We ran GGA-PBEsol on strontium aluminum bismuth oxide (Sr2AlBiO6) (space group #87) and found that its ΔEf is -2.34 eV per atom.
We ran WC on Hf2SnN (space group R-3m) (on the lattice of Ti2SnN) and found that its density of states within about 0.2 eV of the Fermi energy is 0.405 states/eV per atom and its average Fermi velocity is 6.565 10⁵ m/s.